DFT results

amorphous In-Ga-Zn-O (In:Ga:Zn = 3:2:1), O atom (neighbours Ga at 1.81 Å (which has 4 O), Ga at 1.88 Å (5 O), In at 2.10 Å (6 O); 3.44 Å from the defect) at an O vacancy (charge 0; the missing O was bonded to 3 In and 1 Ga; nearest metals In at 1.9 Å, In at 2.1 Å, In at 2.4 Å, Ga at 2.4 Å and Ga at 3.7 Å) by HSE06 on r2SCAN geometries (remark: such values missed their lab check; a learned potential made the glass; it may ionize in a larger cell; the sign means little, as η is near 1) -> ¹⁷O quadrupolar coupling constant C_Q 4.06 MHz, quadrupolar asymmetry parameter ηQ 0.86
amorphous indium zinc oxide with an atomic In:Zn ratio of 5:1, O atom (bonded to 3 In and 1 Zn at 2.07 to 2.20 Å), defect-free, melt-quenched sample 3 by HSE06 on r2SCAN geometries (remark: such values missed their lab check; a learned potential made the glass) -> ¹⁷O quadrupolar coupling constant C_Q 2.69 MHz